crystal & symmetry & system & theory & result \\
\hline
Ba2PdS & No. 166 & - & GGA-PBEsol & heat of formation -1.17 eV per atom \\
Au2SnSb2 & No. 166 & (0001) plane strained biaxially by +3%, remaining dimensions unchanged & GGA-PBEsol & density of states within about 0.2 eV of the Fermi energy 0.529 states/eV per atom; strain energy per atom 22.35 meV atom⁻¹; average in-plane normal stress (+ tensile, − compressive) 4.707 GPa \\